DFT results

| compound | symmetry | functional | lowest ω_opt(Γ) (< 0 if imaginary) [cm⁻¹] |
|---|---|---|---|
| LiPdAl2 | Fm-3m, no. 225 | DFT-PBEsol | 197.2 |
| TiTaSiGe | Pmmm, no. 47 | PET-OMat-S (machine-learned potential) | -35.42 |
| In3Pb | Cmmm, no. 65 | DFT (r2SCAN) | 15.89 |
| Ga2AlAs2Sb | P3m1, no. 156 | DFT (r2SCAN) | 50.68 |